crystal & space group & case & method & remark & result \\
\hline
YScN2 & P4/mmm & holes & r²SCAN + SOC & The undoped crystal's own electrons and holes change the coefficient by 10 μV/K or more up to 10¹⁹ per cm³ at 600 K and up to 10¹⁹ at 900 K, and the second set's often at heavier doping and lower temperature too. Those values, of which some even have their sign reversed, hang on the gap, and on giving electrons and holes the same relaxation time. r2SCAN usually makes a gap too narrow. HSE06 gives these bands a gap of 0.97 eV & S at carrier concentration 1e+18 cm⁻³ and T = 300 K 486 uV/K; S at carrier concentration 1e+19 cm⁻³ and T = 300 K 294 uV/K; S at carrier concentration 1e+20 cm⁻³ and T = 300 K 136 uV/K; S at carrier concentration 1e+21 cm⁻³ and T = 300 K 44 uV/K \\
Na2CdCl4 & Pbam & electrons & HSE06 + SOC & - & S at carrier concentration 1e+18 cm⁻³ and T = 300 K -380 uV/K; S at carrier concentration 1e+19 cm⁻³ and T = 300 K -192 uV/K; S at carrier concentration 1e+20 cm⁻³ and T = 300 K -58 uV/K \\
defect chalcopyrite HgAl$_2$Se$_4$ & - & n-type conduction & r²SCAN + SOC & - & S at carrier concentration 1e+18 cm⁻³ and T = 300 K -293 uV/K; S at carrier concentration 1e+19 cm⁻³ and T = 300 K -121 uV/K; S at carrier concentration 1e+20 cm⁻³ and T = 300 K -34 uV/K \\
tetragonal RuAl$_2$ & I4/mmm, No. 139 & n-type conduction & HSE06 + SOC & - & S at carrier concentration 1e+18 cm⁻³ and T = 300 K -606 uV/K; S at carrier concentration 1e+19 cm⁻³ and T = 300 K -409 uV/K; S at carrier concentration 1e+20 cm⁻³ and T = 300 K -224 uV/K; S at carrier concentration 1e+21 cm⁻³ and T = 300 K -106 uV/K \\
monoclinic La$_2$HfO$_5$ & C2/c, No. 15 & n-type conduction & r²SCAN + SOC & - & S at carrier concentration 1e+18 cm⁻³ and T = 300 K -482 uV/K; S at carrier concentration 1e+19 cm⁻³ and T = 300 K -287 uV/K; S at carrier concentration 1e+20 cm⁻³ and T = 300 K -116 uV/K; S at carrier concentration 1e+21 cm⁻³ and T = 300 K -24 uV/K \\
NdZnPO & R-3m & holes & HSE06 hybrid DFT & - & S at carrier concentration 1e+18 cm⁻³ and T = 300 K 522 uV/K; S at carrier concentration 1e+19 cm⁻³ and T = 300 K 326 uV/K; S at carrier concentration 1e+20 cm⁻³ and T = 300 K 141 uV/K; S at carrier concentration 1e+21 cm⁻³ and T = 300 K 22 uV/K \\
LaInS3 & Pnma & holes & r²SCAN + SOC & The undoped crystal's own electrons and holes change the coefficient by 10 μV/K or more up to 10¹⁸ per cm³ at 900 K, and the second set's often at heavier doping and lower temperature too. Those values hang on the gap, and on giving electrons and holes the same relaxation time. r2SCAN usually makes a gap too narrow. HSE06 gives these bands a gap of 1.79 eV & S at carrier concentration 1e+18 cm⁻³ and T = 300 K 639 uV/K; S at carrier concentration 1e+19 cm⁻³ and T = 300 K 441 uV/K; S at carrier concentration 1e+20 cm⁻³ and T = 300 K 247 uV/K; S at carrier concentration 1e+21 cm⁻³ and T = 300 K 79 uV/K \\
tetragonal Sn$_3$O$_4$ & P4$_2$/mbc, No. 135 & n-type conduction & r²SCAN + SOC & - & S at carrier concentration 1e+18 cm⁻³ and T = 300 K -354 uV/K; S at carrier concentration 1e+19 cm⁻³ and T = 300 K -169 uV/K; S at carrier concentration 1e+20 cm⁻³ and T = 300 K -49 uV/K \\